## RbAlSe2O8 [P-3m1, no. 164]
r²SCAN results
size of the Al NMR quadrupolar coupling CQ: 0.987 MHz
highest ν_NQR(Al): 0.296 MHz
Se-site Vzz: -9.16 ×10²¹ V/m²
ηQ(Se): 0.00

## Sn3AuNi4La2 [P-4m2, no. 115]
r²SCAN results
formation enthalpy: -0.52 eV per atom

## ordered CaTe0.5Se0.25S0.25 [P2/m, no. 10]
r2SCAN+rVV10 results
E above hull: 40 meV per atom
energy of cohesion: 4.58 eV per atom
density ρ: 3.91 g/cm^3
energy of formation including the spin-orbit interaction: -2.124 eV per atom

## In3Mg9Sr [C2/m, no. 12]
r²SCAN results
mean Sr Bader volume: 22.9 Å3
mean Mg Bader volume: 14.0 Å3
mean In Bader volume: 53.8 Å3